crystal & space group & system & functional & remark & result \\
\hline
trigonal magnesium tin nitride (MgSnN$_{2}$) & P3m1 & - & GGA-PBE & doubtful & c$_{44}$ 48.77 GPa; ν$_{VRH}$ 0.287; polycrystalline longitudinal elastic wave velocity v$_{l}$ 6.208 km s⁻¹; polycrystalline transverse sound velocity 3.393 km s⁻¹; Debye temperature derived from elastic moduli 462.6 K \\
L12 Cu$_{3}$Au & Pm-3m & - & GGA-PBEsol & - & density of electronic states g(E) within roughly 0.2 eV on either side of the Fermi level 0.293 states/eV per atom; ⟨v$_{F}$⟩ 8.556 10⁵ m/s \\
monoclinic ordered Sn$_{0.5}$Ge$_{0.5}$Te & Cm & biaxially strained by -1.5% in the (100) plane, cell otherwise fixed & HSE06@PBE & doubtful: the step to a band edge, which was taken from another method's bands, may not hold here & theoretical bandgap energy 0.2 eV \\
Al3PAsSb & P3m1 & at 8 GPa & GGA-PBE & doubtful: the gap is so narrow that the bands may be inverted & hole effective mass (harmonic mean over directions) 0.264 m_0 \\